DFT results

Calculations on Sc on Ga's site next to a vacancy of Ga in wurtzite GaN (P63mc) (charge -1, spin 1, about Cs symmetry, nucleus: Ga with 4 N at 1.92 to 1.95 Å, 1.92 Å from the atom with the most spin, mean of 2 alike) with HSE06 (remark: the isotropic part lacks core polarization) yield a principal value of A(⁶⁹Ga) closest to zero of -50.7 MHz, a ⁶⁹Ga A-tensor eigenvalue of intermediate magnitude of -51.9 MHz and a largest-magnitude principal value of the ⁶⁹Ga hyperfine tensor of -52.4 MHz.